We ran r2SCAN on Cu2AuBiSe4 (space group I-42m) (remark: doubtful: the cell and its end members may not have kept one structure) and found that its mixing energy relative to Cu3BiSe4 and Au3BiSe4 in the I-42m structure is 6.781 meV per atom.